DFT results

hybrid DFT (HSE06) gives interstitial O near the Ge(001)/HfO₂ interface (0.5 Å into the Ge from interface 1, the upper (001) face of Ge against HfO2, bonded to 2 Ge at charge +2, bonded to 1 Ge + 1 Hf at charge -2) (remark: one site in one model; one charge is only metastable; includes a wider rearrangement of the stack; the defect moves or rebonds away from this site; not converged with the cell's size; its depth differs with its charge; this method missed its lab check) a (0/-1) charge transition level above the Ge VBM of 1.70 eV, a (0/-1) charge transition level below the CBM of Ge of -1.04 eV, a Fermi level above the amorphous HfO₂ VBM at which charge states 0 and -1 have equal formation energy of 3.58 eV, a CTL (0/-1) depth below the a-HfO₂ CBM of 1.97 eV, a (0/-2) charge transition level above the Ge VBM of 0.98 eV and a (0/-2) charge transition level below the CBM of Ge of -0.31 eV.
HISS gives a germanium vacancy close to the Ge(001)/GeO₂ interface (3.5 Å into the Ge from interface 1, at a site bonded to 4 Ge) (remark: one site in one model; one charge is only metastable; not converged with the cell's size; the same calculation in HSE06 missed its lab check) a (-2/-3) charge transition level above the Ge VBM of 0.96 eV.